Simulation summary

tetragonal Sn2Hg2Ca3Sr (P-4m2) | BLYP | bulk modulus: 33 GPa
rock-salt ScC (Fm-3m) | r2SCAN+D3(BJ) | bulk modulus: 165 GPa